orthorhombic Mn2B by r²SCAN -> mean Bader charge (Mn) 0.42 e, mean Bader charge (B) -0.83 e
V2O5 in Pnma by r²SCAN+rVV10 -> elastic constant (C11) 30.1 GPa, elastic constant (C12) 17.5 GPa, elastic constant (C13) 11.1 GPa, elastic constant (C22) 92.6 GPa, elastic constant (C23) 28.3 GPa, elastic constant (C33) 34.9 GPa
Hf2TiAuN in P4/mmm by r²SCAN -> resistivity times mean free path along worst axis 25.5 ×10⁻¹⁶ Ω m²
Ba2CuAl4Si3 in P-4m2 by r²SCAN -> states at the Fermi level per eV per atom of its element (Ba 5d) 0.34, states at the Fermi level per eV per atom of its element (Cu 3d) 0.068, states at the Fermi level per eV per atom of its element (Al 3p) 0.23, states at the Fermi level per eV per atom of its element (Si 3p) 0.11
Zr3MnFe8 in R3m by r²SCAN -> volume 14.3 Å³ per atom
TlCr(SO4)2 in P-3 by r²SCAN+U -> electrons per atom (filled shells, S 3p) 1.2, band centre from the valence band top (filled shells, S 3p) -6.73 eV, electrons per atom (filled shells, O 2p) 4.9, band centre from the valence band top (filled shells, O 2p) -3.47 eV
ADP (NH6PO4) in I-42d by HSE06 -> calculated least direct gap 7.52 eV, calculated band gap with spin-orbit coupling 7.42 eV; vs measured: optical gap 6.8 eV (approximate one-photon absorption edge)
Cu3MgNi4O12 in Im-3 by HSE06 -> sizes of the largest moments within atomic spheres (Ni) 0.97 μB, sizes of the largest moments within atomic spheres (O) 0.10 μB